Calculated properties

At the PBEsol level, a neutral vacancy on the tellurium sublattice (V<sub>Te</sub>) in Cd<sub>2</sub>TeSe in P-4m2 (32 atoms per supercell, pure elements as reference) (remark: doubtful: it includes the strain energy of another functional's geometry) shows a formation energy E<sub>f</sub> of 2.70 eV. According to PET-OMat-S (machine-learned potential), a neutral vacancy on the sulfur sublattice (V<sub>S</sub>) in B1 magnesium sulfide (54-atom host supercell, Mg-rich regime) has a formation energy E<sub>f</sub> of 1.50 eV. According to revPBE, a neutral vacancy on the tin sublattice (V<sub>Sn</sub>) in HfSnSi<sub>2</sub>O<sub>8</sub> in I-4m2 (48 atoms per supercell, pure elements as reference) (remark: doubtful: it includes the strain energy of another functional's geometry) has a formation energy E<sub>f</sub> of 10.74 eV. At the MACE-MPA-0 (machine-learned potential) level, neutral molybdenum on the tantalum site (Mo<sub>Ta</sub>) in TaMoSe<sub>2</sub>Te<sub>2</sub> in P-6m2 (24 atoms per supercell, pure elements as reference) (remark: doubtful: it includes the strain energy of another functional's geometry) shows a formation energy E<sub>f</sub> of -0.08 eV.